Calculated properties

According to MACE-MPA-0 (machine-learned potential), Ti3MoSi2 in Fmm2 (remark: without LO-TO splitting) has a highest Γ-point phonon frequency of 347 1/cm.

At the DFT (r2SCAN) level, AcZn2PN4 in I-42m (remark: without LO-TO splitting) shows a highest Γ-point phonon frequency of 854 1/cm.

At the hybrid DFT (HSE06) level, LiScNiSi in F-43m (+1.2% biaxial strain parallel to (001)) (remark: without LO-TO splitting) shows a highest Γ-point phonon frequency of 453 1/cm.

According to DFT (PBEsol), MgTi2Sn in P4/mmm (remark: without LO-TO splitting) has a highest Γ-point phonon frequency of 300 1/cm.